Computed values

compound & case & functional & remark & average Bader charge on surface O atoms bonded to 3 cations [e] & average M–OH bond length for surface OH coordinated to 1 cation [Å] & average Bader charge per surface OH with 1 cation neighbor [e] \\
\hline
M-phase (P21/c) HfO2 (110) film with 8 layers of metal ions and vacuum on both sides & each surface carrying 3 added NH3 per 38 Å² & r2SCAN+rVV10 & not checked against measurements & -1.31 & 2.05 & -0.71 \\
M-phase (P21/c) Hf0.5Zr0.5O2 (-101) film with 8 layers of metal ions and vacuum on both sides & alternating Hf/Zr layers, coverage of 3 NH3 per 35 Å² surface cell on each side & r2SCAN+rVV10 & not checked against measurements & -1.31 & 2.04 & -0.70 \\